Simulation summary

Within HSE06 hybrid DFT, Sn$_2$Hg$_3$Se$_2$Te$_3$ in R3m (remark: doubtful: it includes the strain energy of another functional's geometry) is found to have a formation energy of -0.2 eV/atom.